Computed values

| crystal | space group | system | theory | remark | result |
|---|---|---|---|---|---|
| LaRhP | I4$_{1}$md | - | HSE12s | - | mean density of states in a window of roughly ±0.2 eV centred on E$_{F}$ 0.419 states/eV per atom |
| Ge3SSeTe4 | P3m1 | in the Hf3SSeTe4 lattice | HISS | - | mean density of states in a window of roughly ±0.2 eV centred on E$_{F}$ 0.535 states/eV per atom |
| NbRu | Pmmn | - | vdW-DF2 | - | mean density of states in a window of roughly ±0.2 eV centred on E$_{F}$ 1.319 states/eV per atom; mean magnitude of the group velocity on the Fermi surface 3.627 10⁵ m/s |
| Pd3Sn | Pmmn | on the lattice of Cu3Sn | r2SCAN | - | mean density of states in a window of roughly ±0.2 eV centred on E$_{F}$ 0.307 states/eV per atom |
| ordered Ba$_{0.5}$Sr$_{0.5}$Au$_{2}$ | P6/mmm | - | HSE12 | - | mean density of states in a window of roughly ±0.2 eV centred on E$_{F}$ 0.270 states/eV per atom |
| LiAl3 | Cmmm | - | HSE06 | - | mean density of states in a window of roughly ±0.2 eV centred on E$_{F}$ 0.351 states/eV per atom; mean magnitude of the group velocity on the Fermi surface 10.73 10⁵ m/s |
| Ti$_{2}$TaWN$_{2}$ | P4mm | - | TM | - | mean density of states in a window of roughly ±0.2 eV centred on E$_{F}$ 0.904 states/eV per atom |
| MnNb2Rh3 | P4/mmm | - | r2SCAN | not the ground state | mean density of states in a window of roughly ±0.2 eV centred on E$_{F}$ 0.790 states/eV per atom; spin polarization near E$_{F}$ 11.00 %; maximum site-projected spin moment 4.021 Bohr magnetons |
| W$_{2}$TaAl | P4$_{2}$/mmc | - | TM | doubtful | mean density of states in a window of roughly ±0.2 eV centred on E$_{F}$ 0.383 states/eV per atom |
| ZrTiRu | I4mm | - | PBEsol | - | mean density of states in a window of roughly ±0.2 eV centred on E$_{F}$ 0.917 states/eV per atom; mean magnitude of the group velocity on the Fermi surface 3.092 10⁵ m/s; Hill shear modulus 70.26 GPa; Young's modulus E in the Hill approximation 184.1 GPa; C11 291.1 GPa; C12 101.6 GPa |
| Ta$_{4}$WCr | P4/mmm | - | LAK | - | mean density of states in a window of roughly ±0.2 eV centred on E$_{F}$ 1.000 states/eV per atom |
| Zr4CuSnC2 | P-6m2 | - | HSE06 | - | mean density of states in a window of roughly ±0.2 eV centred on E$_{F}$ 0.538 states/eV per atom |